First-principles data

We ran HISS on Nb on Hf's site next to interstitial H in monoclinic HfO2 (space group P21/c) (net spin 1 μB at charge +1 and 0 μB at charge 0, in a metastable form at charge +1) (remark: a lower electronic state was found; one vibration describes it poorly; such values missed their lab check) and found that its dimensionless Huang–Rhys coupling constant S for the defect relaxing in charge state +1 from its charge 0 geometry is 34, its effective harmonic phonon energy of the q = +1 potential energy curve in the +1/0 configuration coordinate diagram is 98 meV, its dimensionless Huang–Rhys coupling constant S for the defect relaxing in charge state 0 from its charge +1 geometry is 27 and its effective harmonic phonon energy of the q = 0 potential energy curve in the +1/0 configuration coordinate diagram is 84 meV.
We ran rev-vdW-DF2 on an ordered monolayer of the carboxylic acid C13H10O2 (R-COOH → RCOO* + H*, R = biphenyl-4-yl, H* on a surface anion) on clean rutile SnO<sub>2</sub> (110) surface (remark: this kind of calculation missed its lab check; sensitive to the slab's thickness; at one density or more, not every molecule is bonded to the surface; at one density or more, protons moved, so the layer isn't quite the equation's product) and found that its grafting density σ with minimum energy per molecule (σ = 2.33, 3.11 or 4.66) is 2.33 molecules/nm².
When B on Al's site next to S on N's site in wurtzite AlN (space group P63mc) (charge +1, atom: B with 3 N at 1.60 Å and 1 S at 2.06 Å, part of the defect) is calculated with r²SCAN, the QTAIM atomic charge of B in the ground state is 2.09 e.
We ran rev-vdW-DF2 on the formation of SiICH<sub>3</sub>* and an adsorbed iodine atom from SiI<sub>2</sub>CH<sub>3</sub>* on silicon-terminated C49-type TiSi<sub>2</sub>(021) (Miller indices for a < c < b) (remark: this method missed its lab check; the surface itself rearranges) and found that its activation barrier relative to the adsorbed reactant is 0.22 eV.